Simulation summary

[B2GP-PLYP-D3(BJ)//ωB97X-D3(BJ)] gas-phase dissociative ionization e⁻ + VCl3(OEt) → VCl3 + OEt⁺ (rearranged) + 2 e⁻ (remark: not checked against measurements): thermochemical threshold at 0 K = 9.94 eV
[r2SCAN-D4//ωB97X-D3(BJ)] gas-phase dissociative electron attachment e⁻ + Ta(NtBu)(NEt2)3 → Ta(NEt2)3 + NtBu⁻ (remark: not checked against measurements): thermochemical threshold at 0 K = 5.90 eV
[ωB97M-V//ωB97X-D3(BJ)] gas-phase dissociative electron attachment e⁻ + Mg(NMe2)2 → Mg(NMe2)⁻ + NMe2 (remark: not checked against measurements): thermochemical threshold at 0 K = 1.69 eV
[CCSD(T)//ωB97X-D3(BJ)] electron-impact ion-pair formation from gas-phase RhCl2(OH) giving RhCl(OH)⁺ and Cl⁻ (remark: not checked against measurements; some of this molecule's thresholds have a large triples correction; a ground state's spin is unsure): thermochemical threshold at 0 K = 8.54 eV
[B2GP-PLYP-D3(BJ)//ωB97X-D3(BJ)] the gas-phase dissociative electron attachment e⁻ + H3PO4 → HOPO2OH⁻ + H, parent molecule: phosphoric acid (remark: not checked against measurements): thermochemical threshold at 0 K = 0.56 eV
[PBE0-D3(BJ)//ωB97X-D3(BJ)] gas-phase dissociative ionization e⁻ + CoMe(CO)3 → Co(CO)3⁺ + CH3 + 2 e⁻ (remark: not checked against measurements; a ground state's spin is unsure): thermochemical threshold at 0 K = 8.77 eV
[B2GP-PLYP-D3(BJ)//ωB97X-D3(BJ)] gas-phase ion-pair formation e⁻ + SnH2(tBu) → SnH2⁻ + tBu⁺ + e⁻ (remark: not checked against measurements): thermochemical threshold at 0 K = 6.96 eV
[ωB97M-V//ωB97X-D3(BJ)] electron-impact ion-pair formation from gas-phase GeOI giving GeO⁺ and I⁻ (remark: not checked against measurements): thermochemical threshold at 0 K = 7.98 eV
[r2SCAN-D4//ωB97X-D3(BJ)] the gas-phase dissociative ionization e⁻ + Mo(EtCp) → Mo + EtCp⁺ + 2 e⁻ (remark: not checked against measurements; a ground state's spin is unsure): thermochemical threshold at 0 K = 9.75 eV
[ωB97M-V//ωB97X-D3(BJ)] gas-phase dissociative electron attachment e⁻ + MoO(NMe2) → MoO + NMe2⁻ (remark: not checked against measurements): thermochemical threshold at 0 K = 3.10 eV
[ωB97M-V//ωB97X-D3(BJ)] gas-phase dissociative electron attachment e⁻ + SiEtF → SiF + C2H5⁻ (remark: not checked against measurements): thermochemical threshold at 0 K = 3.32 eV
[PBE0-D3(BJ)//ωB97X-D3(BJ)] gas-phase dissociative electron attachment e⁻ + SnCp(OH) → SnCp + OH⁻ (remark: not checked against measurements): thermochemical threshold at 0 K = 2.32 eV
[PBE0-D3(BJ)//ωB97X-D3(BJ)] dissociative electron capture by gaseous IrOI2 to give IrOI + I⁻ (remark: not checked against measurements; a ground state's spin is unsure): thermochemical threshold at 0 K = -0.52 eV
[r2SCAN-D4//ωB97X-D3(BJ)] electron-impact ion-pair formation from gas-phase ZnH(SH) giving Zn(SH)⁺ and H⁻ (remark: not checked against measurements): thermochemical threshold at 0 K = 10.94 eV
[ωB97M-V//ωB97X-D3(BJ)] the gas-phase ion-pair formation e⁻ + MnMe(CO) → Mn(CO)⁺ + CH3⁻ + e⁻ (remark: not checked against measurements; a structure keeps a stray imaginary mode): thermochemical threshold at 0 K = 8.99 eV
[CCSD(T)//ωB97X-D3(BJ)] the gas-phase dissociative ionization e⁻ + AlBr3(NHMe2) → AlBr2(NHMe2)⁺ + Br + 2 e⁻ (remark: not checked against measurements): thermochemical threshold at 0 K = 10.42 eV
[ωB97M-V//ωB97X-D3(BJ)] the gas-phase dissociative electron attachment e⁻ + Si(SiMe3)Cl2 → Si(SiMe3)Cl + Cl⁻ (remark: not checked against measurements): thermochemical threshold at 0 K = 0.09 eV
[PBE0-D3(BJ)//ωB97X-D3(BJ)] Ru(C4H6)(CO)2⁺ + CO + 2e⁻ channel in electron ionization of gas-phase Ru(C4H6)(CO)3, ligand: butadiene (remark: not checked against measurements): thermochemical threshold at 0 K = 8.95 eV
[r2SCAN-D4//ωB97X-D3(BJ)] the gas-phase dissociative ionization e⁻ + C2H5 → CH3⁺ + CH2 + 2 e⁻, parent molecule: ethyl radical (remark: not checked against measurements): thermochemical threshold at 0 K = 14.18 eV
[B2GP-PLYP-D3(BJ)//ωB97X-D3(BJ)] electron-impact ion-pair formation from gas-phase SnF3Cl giving SnF2Cl⁺ and F⁻ (remark: not checked against measurements): thermochemical threshold at 0 K = 10.72 eV
[r2SCAN-D4//ωB97X-D3(BJ)] the gas-phase ion-pair formation e⁻ + Cu(CO)2 → Cu(CO)⁻ (as loosely held pieces) + CO⁺ + e⁻ (remark: not checked against measurements; a ground state's spin is unsure): thermochemical threshold at 0 K = 14.99 eV
[r2SCAN-D4//ωB97X-D3(BJ)] gas-phase dissociative electron attachment e⁻ + Ru(CNMe) → Ru⁻ + CNMe, CNMe: methyl isocyanide (remark: not checked against measurements; an atom's spin-orbit lowering may be too small): thermochemical threshold at 0 K = 1.35 eV
[ωB97M-V//ωB97X-D3(BJ)] reaction HNSi(g) + e⁻ → SiN⁻(g) + H(g), parent molecule: iminosilylene (remark: not checked against measurements): thermochemical threshold at 0 K = 2.68 eV
[r2SCAN-D4//ωB97X-D3(BJ)] dissociative (e,2e) reaction of gas-phase CoH yielding Co⁺ and atomic H (remark: not checked against measurements; the double hybrid and the other functionals disagree): thermochemical threshold at 0 K = 10.59 eV